First-principles data

initially bare amorphous InGaZnO4, after replacing 3.4 O per nm² by 2 Br each, reaction O(surface) + Br2(g) → 2 Br(surface) + 1/2 O2(g), 1.16 nm² cell by r2SCAN+rVV10 (remark: not checked against measurements; a rebuilt layer, which a real surface needn't reach; one patch of a glass that a learned potential made) => average reaction energy from zero to this coverage -1.44 eV
Si0.5Ge0.5(100)-(2×1), with one H on each dimer atom, after replacing 0.8 H per nm² by F, reaction H(surface) + HF(g) → F(surface) + H2(g), 1.23 nm² supercell by r2SCAN+rVV10 (remark: this method missed its lab check on metals; one random arrangement of the alloy) => average reaction energy from zero to this coverage -1.03 eV
H-adsorbed Si(100) (θ = 3.4 H/nm², clean starting surface: p(2×2), buckled dimers), reaction H(g) → H(surface), 1.18 nm² supercell by RPBE//r2SCAN+rVV10 (remark: r2SCAN+rVV10 missed its lab check on metals) => average reaction energy from zero to this coverage -3.15 eV
β-Si3N4(0001) (6.0 OH/nm², 6.0 NH/nm²) after Cl substitution of 2.0 OH/nm², reaction OH(surface) + HCl(g) → Cl(surface) + H2O(g), 1.50 nm² supercell by r2SCAN+rVV10 (remark: not checked against measurements; the starting surface has a lower form) => average reaction energy from zero to this coverage 0.26 eV, mean ΔE_rxn from 0.7 nm⁻² up to this coverage 0.23 eV
clean Al(100) surface after uptake of 25.1 F atoms/nm², reaction F(g) → F(surface), 1.27 nm² supercell by RPBE//r2SCAN+rVV10 (remark: r2SCAN+rVV10 missed its lab check; a rebuilt layer, which a real surface needn't reach) => average reaction energy from zero to this coverage -5.34 eV
F/O/Ru(0001) coadsorption system (7.9 F/nm² added to 1/4 ML of hcp-site O in a 2×2 pattern), reaction 1/2 F2(g) → F(surface), 1.01 nm² supercell by RPBE//r2SCAN+rVV10 (remark: r2SCAN+rVV10 missed its lab check) => average reaction energy from zero to this coverage -2.52 eV, mean ΔE_rxn from 4.0 nm⁻² up to this coverage -2.38 eV
initially clean monoclinic HfO2(-111) with 0.8 O atoms per nm² replaced by S, reaction O(surface) + H2S(g) → S(surface) + H2O(g), 1.31 nm² supercell by (RPA+rSE)@PBEsol//r2SCAN+rVV10 (remark: not checked against measurements; rSE may overbind here) => average reaction energy from zero to this coverage -0.18 eV
initially bare α-quartz SiO2(0001), closed by siloxane bridges, after replacing 7.0 O per nm² by 2 Cl each, reaction O(surface) + 2 HCl(g) → 2 Cl(surface) + H2O(g), 1.44 nm² cell by HSE06//r2SCAN+rVV10 (remark: not checked against measurements; a rebuilt layer, which a real surface needn't reach) => average reaction energy from zero to this coverage 0.29 eV, mean ΔE_rxn from 4.9 nm⁻² up to this coverage 0.50 eV